Crystal	Case	Functional	Remark	Result
NH/TiN(111) (1 ML, bulk-continuation N sites)	N atom (in C6H18HfN3; bonded to 2 C and Hf; accepting an H bond from N; one of 3 alike) of the adsorbed product of the step N-H* + Hf(NMe2)4 → N-Hf(NMe2)3* + HNMe2, adsorption density 1.08 nm⁻²	r2SCAN ΔSCF on r2SCAN+rVV10 geometries	not checked against measurements; an idealized termination; the product may have lower forms	initial-state part of the N 1s shift (relative to N bonded to 2 C and Hf in gaseous Hf(NMe2)4, after adding the adsorbate-free surface's work function) -1.10 eV
1 ML H(fcc)/Ru(0001)	N atom (in C8H25N4Ti, which has no bond to the surface; bonded to H, 2 C and Ti) of reacted Ti(NMe2)4 (turned into C8H25N4Ti (with H from the slab, with no bond to the surface)), adsorption density 0.99 nm⁻²	r2SCAN ΔSCF on r2SCAN+rVV10 geometries	not checked against measurements; other products may be lower	initial-state part of the N 1s shift (relative to N bonded to 2 C and Ti in gaseous Ti(NMe2)4, after adding the adsorbate-free surface's work function) 4.21 eV